Formula  Symmetry  Case  Method  Remark  Result
rhombohedral Ag2Mn(BO3)2  R-3, no. 148  -  r2SCAN+U  without LO-TO splitting  top zone-centre optical mode 1207 1/cm
orthorhombic C4H7InO5  Cmcm, no. 63  positive charge carriers (holes)  HSE06 + spin-orbit coupling  -  peak τ-scaled power factor σS²/τ at 300 K 4.9 ×10¹⁰ W/(m K² s); peak τ-scaled power factor σS²/τ at 600 K 6.9 ×10¹⁰ W/(m K² s); peak τ-scaled power factor σS²/τ at 900 K 6.9 ×10¹⁰ W/(m K² s)